SevenNet-0 (machine-learned potential) gives La2GaAl2Ge (P-6m2) (+0.5% biaxial strain in the (0001) plane) a volume of 24.3 Å³ per atom.

PBEsol predicts that CaVNiAs2 (I-4m2) (on the lattice of SrVNiAs2) has a net moment of 0.21 μB per atom.